| Formula | Space group | Case | experiment | Theory | Remark | Calculated electronic band gap [eV] |
|---|---|---|---|---|---|---|
| NaMn$_2$InTe$_4$ | #121 | - | - | PBE | - | 1.1 |
| BaCaOSe | #123 | under 4.5 GPa | - | HSE06@PBE | - | 3.1 |
| LaCuOS | P4/nmm | - | band gap 3.1 eV (298 K) | HSEsol | - | 2.8 |
| Ca$_2$TiSnO$_6$ | #25 | - | - | GW (G0W0 from PBE) | - | 4.4 |
| Na2PtO3 | Fddd | -1% biaxial strain in the (001) plane | - | HSE06@PBE | - | 3.1 |
| NaSi2N3 | Cmc21 | -2.4% uniaxial strain along [010] | - | GW (G0W0 from PBE) | - | 6.2 |
| W2MoS9 | P-3m1 | - | - | HSEsol | - | 0.0 |
| LaYGa2O6 | P4/mmm | - | - | r²SCAN | - | 3.6 |
| Ta$_2$O$_5$ | #59 | -2.25% strain applied along the [010] axis | unstrained Ta2O5 (phase not stated): band gap 4.2 eV (300 K) | HSE06@PBE | - | 4.2 |
| Ba$_2$NbZrO$_6$ | #123 | - | - | LDA | - | 0.0 |
| orthorhombic tridymite (SiO2) | C2221 | - | SiO2 (quartz, P3121): band gap 9.0 eV (approximate) | RPBE | - | 5.7 |
| HfZr3O8 | C222 | -1.5% biaxial strain in the (100) plane | - | LDA | - | 3.9 |
| PbCl$_2$ | - | two-dimensional (2D) nanosheet | - | LDA | - | 2.8 |
| Al$_2$NP | #156 | - | - | HSEsol | - | 0.2 |
| Ba2YTi3O8 | P4/mmm | +1.5% shear strain between [001] and [100] | - | PBE | - | 0.0 |
| ZrPtS4 | P2/m | - | - | PBE0@PBE | doubtful: the step to a band edge, which was taken from another method's bands, may not hold here | 1.8 |
| SnPbSeTe | #160 | - | - | LDA | doubtful: the gap is so narrow that the bands may be crossed or inverted | 0.1 |
| zinc-blende CdS | #216 | - | band gap 2.4 eV (zincblende, 300 K, direct) | revPBE | - | 1.2 |
| NaGeI$_3$ | #160 | - | - | HSE06@PBE | - | 1.5 |
| Bi$_3$Sb | #160 | (0001) biaxial strain, ε = +1% | - | B3LYP | - | 0.0 |
| Ga$_2$AlBN$_4$ | #156 | under 8 GPa | - | GW (G0W0 from PBE) | - | 4.7 |
| Ta3Ag | Pm-3m | - | - | PBE | - | 0.0 |
| In$_4$Ga$_4$S$_3$Se$_5$ | #156 | applied [1-100]–[0001] shear of +2.25% | - | HSE06@PBE | - | 1.2 |
| InS | - | two-dimensional (2D) nanosheet, ε$_{biax}$ = -1% in plane | - | PBE | - | 2.0 |